DFT results

monoclinic Sr₂B₂O₅(001)/orthorhombic BaCu₂S₂(100) heterostructure
functional: r2SCAN+rVV10 with HSE06 band edges
valence band step from BaCu₂S₂ to Sr₂B₂O₅: -2.04 eV
conduction band step from BaCu₂S₂ to Sr₂B₂O₅: 2.10 eV

cubic Na₂Se(110)/cubic LaN(100) heterostructure
functional: r2SCAN+rVV10 with HSE06 band edges
valence band step from LaN to Na₂Se: -1.70 eV
conduction band step from LaN to Na₂Se: 0.608 eV

cubic ZnTe(111)B/trigonal SrZn₂As₂(0001) heterostructure
functional: r2SCAN+rVV10 with HSE06 band edges
valence band step from SrZn₂As₂ to ZnTe: -1.21 eV
conduction band step from SrZn₂As₂ to ZnTe: -0.259 eV

rhombohedral CuRhO₂(011̄2)/tetragonal SnO₂(101) heterostructure, fit 2
functional: r2SCAN+rVV10 with HSE06 band edges
valence band step from SnO₂ to CuRhO₂: 1.52 eV
conduction band step from SnO₂ to CuRhO₂: 0.958 eV

SiC(110) (F4̄3m)/cubic Si(110) heterostructure
functional: r2SCAN+rVV10 with HSE06 band edges
valence band step from Si to SiC: -1.44 eV
conduction band step from Si to SiC: -0.329 eV
experimental value: the interface of Si with SiC (amorphous): valence band offset 0.6 eV (in size, film, both layers hydrogenated amorphous, stoichiometric SiC, approximate, XPS)

A-Nd₂O₃(0001)/monoclinic BiVO₄(110) heterostructure
functional: r2SCAN+rVV10 with HSE06 band edges
remark: 4f levels left out
valence band step from BiVO₄ to Nd₂O₃: 0.326 eV
conduction band step from BiVO₄ to Nd₂O₃: 2.46 eV

orthorhombic SiS₂(010)/cubic BaO(100) heterostructure
functional: r2SCAN+rVV10 with HSE06 band edges
valence band step from BaO to SiS₂: -2.69 eV
conduction band step from BaO to SiS₂: -2.04 eV

tetragonal BaTe₂(101)/tetragonal Ba₂OTe(001) heterostructure
functional: r2SCAN+rVV10 with HSE06 band edges
valence band step from Ba₂OTe to BaTe₂: 0.905 eV
conduction band step from Ba₂OTe to BaTe₂: -0.431 eV

rhombohedral AlF₃(101̄4)/cubic InP(110) heterostructure
functional: r2SCAN+rVV10 with HSE06 band edges
valence band step from InP to AlF₃: -6.60 eV
conduction band step from InP to AlF₃: 2.77 eV

trigonal SrMg₂As₂(101̄1)/matlockite-type PbBrF(001) heterostructure
functional: r2SCAN+rVV10 with HSE06 band edges
valence band step from PbBrF to SrMg₂As₂: 3.21 eV
conduction band step from PbBrF to SrMg₂As₂: 1.80 eV

orthorhombic AlInN₂(010) [wurtzite (10-10)]/trigonal MgI₂(0001) heterostructure
functional: r2SCAN+rVV10 with HSE06 band edges
valence band step from MgI₂ to AlInN₂: 1.15 eV
conduction band step from MgI₂ to AlInN₂: -0.471 eV

rhombohedral RbPrSe₂(0001)/cubic Si(111) heterostructure, fit 2
functional: r2SCAN+rVV10 with HSE06 band edges
remark: 4f levels left out
valence band step from Si to RbPrSe₂: 0.411 eV
conduction band step from Si to RbPrSe₂: 1.81 eV